First-principles data

silanol-terminated alpha-cristobalite SiO2 (101) surface, 4.9 OH nm⁻², all single silanols, etch step (*CH2)(*O)2SiF + HCl(g) → (*O)2SiClF + *CH3 (HCl breaking the Si-C back bond; CH2 in place of one of the site's O neighbours), lateral cell area of 1.63 nm² by rev-vdW-DF2//r²SCAN+rVV10 (remark: r2SCAN+rVV10 missed its lab check on barriers) → intrinsic activation energy (relative to the adsorbed reactant) 2.33 eV, transition-state energy relative to the separated reactants 1.89 eV, activation energy of the reverse reaction 1.49 eV